Simulation summary

- LaPd5 (space group P6/mmm), neutral Pd vacancy: r²SCAN with the RPA's correction formation energy of a neutral Pd vacancy including the random phase approximation correction 1.08 eV